Calculated properties

| Formula | Space group | Case | Theory | Remark | Result |
|---|---|---|---|---|---|
| orthorhombic Hf0.5Zr0.5O2 between W(001) electrodes with 6.0 more O per nm² | - | added O atom (bonded to 6 W at 1.96 to 2.52 Å; 3.0 Å into the electrode from the electrode's outer plane that the polarization points towards) at interstitial O (3.0 Å into the electrode from the electrode's outer plane that the polarization points towards) in a stack | PBEsol ΔSCF on r²SCAN geometries | atoms' shifts narrowly missed their lab check; one small model of the interface; the stack has a lower, rebuilt form | oxygen 1s photoelectron binding energy Eb below the Fermi level, calibrated to one experimental reference line 532.65 eV |
| gas-phase electron-impact dissociative ionization CF3CH2CF3 + e⁻ → F⁺ + CF3CH2CF2 + 2e⁻ | - | parent molecule: 1,1,1,3,3,3-hexafluoropropane | CCSD(T)//ωB97X-D3(BJ) | - | thermodynamic threshold energy at 0 K 22.70 eV |
| the gas-phase dissociative electron attachment e⁻ + NbO(OH) → NbO⁻ + OH | - | - | B2GP-PLYP-D3(BJ)//ωB97X-D3(BJ) | not checked against measurements; spin-contaminated | thermodynamic threshold energy at 0 K 3.66 eV |
| gas-phase reaction AlH2(SiH3) → AlH + SiH4 | - | - | PBE0-D3(BJ) | - | absolute wavenumber of the transition state's imaginary normal mode 429 cm^-1; r‡(Al···H), breaking 1.790 Å; r‡(Al···Si), breaking 2.435 Å; forming Si-H bond length in the transition state 1.786 Å |
| gas-phase dissociation GaF3(thf)⁺ (in loosely held pieces) → GaF3 + THF⁺ | - | thf: tetrahydrofuran | ωB97M-V//ωB97X-D3(BJ) | not checked against measurements | energy of dissociation at 0 K 0.33 eV |
| AlPd | #198 | Pd-on-Al antisite defect | LAK + defect scattering theory | not checked against measurements | residual resistivity per atomic percent in the dilute limit 39.6 μΩ cm per at.% |
| gaseous RuOCl⁻ | - | quintet, anion of: chlorooxoruthenium | ωB97M-V//ωB97X-D3(BJ) | the singlet is spin-contaminated, so the true gap may differ much | quintet-to-singlet electronic energy change 0.33 eV |
| isolated Mn⁰–Cu⁰ atom pair | - | energy: CM frame, scattering: classical, potential: repulsive part, state: lowest found | scalar-relativistic PBE0 | not checked against measurements | elastic momentum-transfer cross section Qm at 100 eV 3.28 Å²; elastic momentum-transfer cross section Qm at 300 eV 1.98 Å²; elastic momentum-transfer cross section Qm at 1000 eV 1.06 Å²; elastic momentum-transfer cross section Qm at 3000 eV 0.560 Å² |